With r2SCAN, we obtain for Al₂GaN₂P [P3m1, no. 156] (ε_[112̄0] = -2.25%, uniaxial) a mean lateral strain ε_lat of 0.569 %.
Calculations on Zn2SeTe [P-4m2] (+1.5% uniaxial strain along [001]) with r2SCAN yield a mean lateral strain ε_lat of -0.549 %.